Calculated properties

monoclinic P21/c Hf0.5Zr0.5O2 with 6.25% cation-site Ga doping and 1.56% of O sites vacant for charge compensation, ε_xx = ε_yy = +1% referred to the polar phase's (001) plane, this phase's own lowest-energy orientation, one SQS realization, Hf15Zr15Ga2O63 by r²SCAN+rVV10 -> ECN of Ga 5.1, average bond length l_av of Ga 1.977 Å, ECN of Hf 6.6, average bond length l_av of Hf 2.117 Å, ECN of Zr 6.5, average bond length l_av of Zr 2.123 Å